DFT results

[mBEEF] trigonal MgCaPt2Al2 [#164]: E_f = -1.00 eV/atom
[r²SCAN] monoclinic Ga3AlNSb3 [#8]: average distance from the N site to its 4 nearest neighbors = 2.103 Å
[rev-vdW-DF2] hexagonal La2PdCuGe2 [#187] (remark: without LO-TO splitting): top zone-centre optical mode = 219 cm-1
[r²SCAN] orthorhombic YGe3 [#63], +2.4% biaxial strain in the (010) plane: density of states within about 0.2 eV of the Fermi energy = 0.323 states/eV per atom, strain energy = 11.90 meV atom⁻¹, mean in-plane stress (negative in compression) = 3.675 GPa
[r2SCAN+rVV10] tetragonal Pd2Cu2InSn [#107], +1.6% biaxial strain in the (110) plane: V/N = 16.7 Å^3/atom
[r2SCAN+D3(BJ)] hexagonal CaPdO3 [#182] (remark: doubtful): hole effective mass (harmonic mean over directions) = 3.016 mₑ
[AM05] AgNiSb2 [P-3m1]: E_f = -0.15 eV/atom
[MACE-MPA-0 (machine-learned potential)] B20 PtAl [#198], +3.6% uniaxial strain along [111]: lowest ω_opt(Γ) (< 0 if imaginary) = 80.58 cm-1
[HSE06] orthorhombic B3N2P [#44], +3.6% biaxial strain in the (100) plane, other dimensions held: calculated smallest valence-to-conduction band gap at the same k-point = 1.299 eV
[LDA] TaSe2H [R3m]: hole effective mass (harmonic mean over directions) = 1.286 mₑ, Voigt–Reuss–Hill shear modulus = 37.60 GPa, Hill-averaged Young's modulus = 92.17 GPa, elastic modulus C11 = 223.2 GPa, elastic modulus C12 = 61.27 GPa
[PBEsol] tetragonal ordered Mg0.25Cd0.25Hg0.5Se [#121], +1.6% uniaxial strain along [100] (remark: without LO-TO splitting): top zone-centre optical mode = 271 cm-1
[PBEsol] tetragonal Ag2HgGeS4 [#121], -3% biaxial strain in the (001) plane: V/N = 22.0 Å^3/atom
[PET-OMat-S (machine-learned potential)] orthorhombic ordered Ba2Zn0.5Cd0.5 [#65], -3% biaxial strain in the (001) plane: strain energy = 8.070 meV atom⁻¹, mean in-plane stress (negative in compression) = -0.981 GPa
[SevenNet-l3i5 (machine-learned potential)] tetragonal HfIr [#123], on the lattice of NbIr: lowest ω_opt(Γ) (< 0 if imaginary) = 83.90 cm-1
[r2SCAN+D3(BJ)-ATM] Ba2LuWO6 [C2/m]: density of states within about 0.2 eV of the Fermi energy = 0.301 states/eV per atom
[r²SCAN] cubic MgO2, -3% uniaxial strain along [001]: lowest ω_opt(Γ) (< 0 if imaginary) = 222.2 cm-1
[vdW-DF3-opt1] tetragonal MgVGe [#129], at 2 GPa: density of states within about 0.2 eV of the Fermi energy = 0.519 states/eV per atom
[r²SCAN] triclinic ZrWSn2Se3S5 [#1]: E_f = -0.74 eV/atom
[PBEsol] orthorhombic Ta2NbWRu2 [#65]: electron-phonon resistivity at 300 K = 30.1 uOhm cm
[rev-vdW-DF2] β-GaS [P63/mmc], -2.25% uniaxial strain along [0001], other dimensions held: strain energy = 1.786 meV atom⁻¹, σ (uniaxial, tension positive) = -0.900 GPa
[r²SCAN] tetragonal Cd2SnPbAs4 [#121] (remark: metallic, and in good metals electrons carry most of the heat; the lattice part leaves out scattering by electrons, so may be too high): lowest ω_opt(Γ) (< 0 if imaginary) = 40.44 cm-1, average κ_L at room temperature = 8.370 W/m-K, 300 K lattice thermal conductivity (LTC) transverse to the c axis = 8.838 W/m-K, lattice contribution to the c-axis thermal conductivity at room temperature = 7.433 W/m-K, average κ_L at room temperature (isotopically pure) = 8.497 W/m-K
[r²SCAN] cubic BiAuF6 [#225]: V/N = 20.3 Å^3/atom
[LDA] ZnTe, +2.25% shear strain between [001] and [110] (remark: doubtful): static relative permittivity = 11.3; vs measured: unstrained ZnTe (cubic, F-43m): static permittivity = 10.4 (300 K)
[LDA] trigonal RbCaSbI6 [#149] (remark: doubtful: it relaxed to a cell whose proportions differ from the given one's by over 8%): V/N = 42.8 Å^3/atom
[GFN1-xTB (tight binding)] orthorhombic ordered Ge0.5Si4.5C [#25]: V/N = 17.9 Å^3/atom
[r2SCAN+D3(BJ)-ATM] CaMgRh2N2 [P4/mmm]: calculated bandgap = 0.00 eV
[HSE06] tetragonal ordered ThNBr0.25Cl0.75 [#107]: calculated smallest valence-to-conduction band gap at the same k-point = 3.965 eV
[r²SCAN] orthorhombic ordered Zn0.25Cd0.75Se0.25Te0.75 [#25] (remark: doubtful: two programs disagree under PBEsol): relative permittivity ε_r (electronic contribution, averaged over directions) = 7.444, isotropically averaged refractive index n(λ → ∞) = 2.728
[PBEsol] rhombohedral SrCuGe2 [#166]: direction-averaged ρλ = 17.22 10⁻¹⁶ Ω m², ab-plane ρ × λ = 15.72 10⁻¹⁶ Ω m², c-axis resistivity–mean free path product = 21.29 10⁻¹⁶ Ω m², Poisson's ratio (Voigt–Reuss–Hill average) = 0.310, polycrystalline longitudinal sound velocity = 4.073 km/s, S-wave velocity of the polycrystalline material = 2.138 km/s
[HSE06] FeGeO3 [Pmma]: magnetic moment per atom = 0.80 Bohr magnetons per atom
[HSE06] V2Tl [I4/mmm], on the lattice of Nb2Tl (remark: without LO-TO splitting): top zone-centre optical mode = 226 cm-1
[r2SCAN+SOC] orthorhombic BaTi2N3 [#71]: V/N = 13.4 Å^3/atom